PBEsol run on Co (P63/mmc), cleavage through a sheet of interstitial H in the (0001) plane, 4.78 H per nm² or 1 per 4 primitive cells of the plane, neutral cell, cut between atomic planes 1.98 Å apart finished: tensile stress across the cleavage plane when rigidly opened by 2.2 Å = 4.86 GPa